Simulation summary

ordered Ga0.875Al0.125S (space group P3m1), +1% [11-20] uniaxial strain | HSE06+D3(BJ) | calculated minimum direct band gap 2.682 eV | elastic strain energy 0.737 meV/atom | uniaxial stress σ (positive in tension) 1.127 GPa
IrGaAl2 (space group Cmcm) | r2SCAN+rVV10 | calculated electronic band gap 0.00 eV
FrLuS2 (space group P63/mmc) | r2SCAN (remark: without LO-TO splitting) | top zone-centre optical mode 286 cm⁻¹
SrSiN2 (space group I-42d), using the SrGeN2 cell parameters | HSE06 | min. optical phonon freq. at Γ (imag. as negative) 98.49 cm⁻¹